Computed values

Ne(i) in Ti3B4 [Immm] was studied in r2SCAN meta-GGA, where its E_b of one added Ne atom equals -7.09 eV, its partial atomic volume of a single added Ne atom equals 12.1 Å^3 and its Δμ_tot of the cell upon incorporation of a single Ne atom equals 0.00 μB.